First-principles data

Crystal	Space group	Case	observed	Functional	Remark	Result
ordered Si2.5Ge0.5C2	R3m	-	-	rVV10	doubtful: the cells may differ in a second way, such as a distortion that only some of them made, so their differences needn't come from the stated change	DOS near EF (about ±0.2 eV) 0.184 states/eV per atom
zircon (ZrSiO4)	-	uniaxial strain ε = -3% along [110]	unstrained ZrSiO4 (zircon, I41/amd): electronic permittivity = 3.84 (above 10^12 Hz), refractive index = 1.923 (at 589.3 nm, 293 K)	PBE	-	lowest Γ-point phonon frequency excluding acoustic modes (imaginary reported as negative) 130.9 1/cm; average electronic part of the relative permittivity 4.168; mean long-wavelength refractive index 2.042